First-principles data

Within PBE0-D3(BJ)/SMD//B3LYP-D4, the aqueous cleavage of the Ge-O bond of Ge(OH)-OGeOH (a cluster model of GeO) by HF with H3O⁺ (3 further explicit waters, etchant at 1 mol/L, its parts already together, associative path) (remark: this method missed its lab check; no saddle was found, so a constrained structure stands in for it) is found to have a Gibbs energy of the first transition state relative to the separated reactants (Ge-O forms, 25 °C) of 13.6 kJ/mol. Within DLPNO-CCSD(T)/CBS//B3LYP-D4 plus ωB97M-V/SMD solvation, the wet-chemical step in which aqueous HF2⁻ breaks the Si-Cl bond on post-halogen-etch silicon (modeled as the cluster Si(SiH3)3-Cl) (microsolvated by 2 extra waters, 1 mol/L etchant, associative route) (remark: this method missed its lab check; in ωB97M-V/SMD it lies below a neighboring minimum, so is no barrier from that side) is found to have a Gibbs energy of the first transition state relative to the separated reactants (Si-F forms, 25 °C) of 21.2 kJ/mol.